orthorhombic CuRbO2 (Cmcm) by PBEsol with ACBN0's U's -> site-averaged ACBN0 Hubbard correction U for the p manifold of the anion with the highest electronegativity 3.9 eV
monoclinic V2EuK3O8 (P21/m) by DFT-r2SCAN -> E_form -2.7 eV per atom